tin-doped Hf0.5Zr0.5O2 in the polar Pca2_1 phase, Sn on 6.25% of cation sites, Hf15Zr15Sn2O64 SQS supercell, one configuration, matched to the polar phase's (111) plane at +2% biaxial strain, own lowest-energy orientation
functional: r2SCAN+rVV10
effective coordination number of Sn: 6.0
mean Sn bond length: 2.093 Å
effective coordination number of Hf: 6.6
mean Hf bond length: 2.137 Å
effective coordination number of Zr: 6.6
mean Zr bond length: 2.152 Å

AlI3 adsorbed on aluminum-terminated Al3Ti(110) after deposition of 17.1 at./nm² of aluminum, cell cross-section 1.4 nm^2
functional: r2SCAN+rVV10//rev-vdW-DF2
remark: the same calculation in rev-vdW-DF2 missed its lab check on clean surfaces; the surface itself rearranges; an adsorbed state may be short-lived; it may split as it lands
weakening of adsorption relative to the clean surface (positive if weaker): 1.07 eV

amorphous TiO2, reaction Ti-O + HBr → Ti-Br + H-O of one molecule with one Ti-O bond, at one 1.77 Å bond picked as typical, with the attacked Ti bonded to 6 O, and the leaving O to 2 Ti at an angle of 155° to the bond
functional: r2SCAN on r2SCAN+rVV10 geometries
remark: the same calculation in r2SCAN+rVV10 missed its lab check on reaction energies; a learned potential made the glass; other bonds change too; the search is unsure in glasses with a metal; the molecule splits at another bond first; the attacked bond doesn't fully break
product-state energy with the free molecule plus empty glass as the zero of energy (negative = more stable): 2.20 eV

W_i in amorphous HfAl2O5, defect charge +2, EF at mid-gap, mean over cells (lowest-energy site in each)
functional: DD-PBE0 on r2SCAN geometries
remark: not checked against measurements; a learned potential made the glass
solution energy relative to a free tungsten atom: -4.82 eV

AlAs (space group F-43m), Fe on Al's site at the Al core of the 30° Shockley partial, Burgers vector 1/6⟨112⟩, line along ⟨110⟩, glide plane (111), core structure: glide set, with its core atoms paired along the line, one defect per 16.1 Å of line
functional: dielectric-dependent r2SCAN hybrid on r2SCAN geometries
remark: the same calculation in r2SCAN missed its lab check in Si; includes the potential of a charged line, which depends on the cell
dislocation binding energy with the Fermi level at the middle of the band gap, positive if attractive, defect charge -1 in the bulk and +1 at the dislocation core: 0.63 eV

TaC (space group Fm-3m), iron diffusion by exchange with a vacancy, substitutional on the C site, paired with V_C
functional: DFT-r2SCAN
remark: not checked against measurements; activation energies built on it missed their lab check
migration energy for three-dimensional diffusion: 2.37 eV
E_saddle,max (solute hops) − E_min (solute–vacancy pair): 1.44 eV

corundum (Al2O3), F_O–Zn_Al, charge -2, atom: F with 3 Al at 1.77 to 2.29 Å, 3 O at 2.16 to 2.29 Å and 1 Zn at 2.17 Å, part of the defect
functional: HSE06 ΔSCF on r2SCAN geometries
remark: such values missed their lab check, which had only other elements
F 1s binding energy minus that of fluorine substituting for oxygen in charge state +1: -4.53 eV

m-HfO2, Ba_Hf–V_O, O site type: 3 × Hf at mean 2.08 Å, spin polarization 0 μB at q = +2 and 1 μB at q = +1
functional: HISS
remark: one charge is never the lowest (negative U)
ΔQ (+2/+1): 5.50 amu^½ Å
maximum displacement of any atom between the q = +2 and q = +1 geometries: 0.82 Å

Ta (space group Im-3m), randomly placed Hf atoms on Ta sites, 3.0 per 100 lattice sites
functional: DFT-PBEsol
rms displacement u_rms of atoms from their lattice sites: 0.03 Å
largest principal strain against the perfect crystal at equal volume, in any cell, uncertain by up to 2 points: 0.4 %

diamond-cubic Ge (space group Fd-3m), P on Ge's site next to interstitial O, at the measured lattice, charge +1, Cs symmetry, local vibrational mode: the highest of 4, shared by the defect's O and P
functional: DFT-HSE06
harmonic vibrational frequency (64-site supercell, single k-point): 1023 cm^-1

Ti(N(CH3)2)2Cl2 adsorbed on Al-terminated γ-TiAl(110) precovered with 3.7 N(CH3)2 per nm², 1.37 nm² cell
functional: rev-vdW-DF2
d_max(Ti-N) within the adsorbate: 1.88 Å
d_max(C-N) within the adsorbate: 1.46 Å
d_max(Ti-Cl) within the adsorbate: 2.27 Å

Rh (space group Fm-3m), cleavage through a sheet of Se on Rh sites in the (111) plane, 4.0 Se per nm² or 1 per 4 primitive cells of the plane, neutral cell, cut between atomic planes 2.19 Å apart
functional: DFT-r2SCAN
remark: not checked against measurements; r2SCAN probably overstates the clean faces' magnetism
relaxed work of separation W_sep (both surfaces combined): 3.18 J m⁻²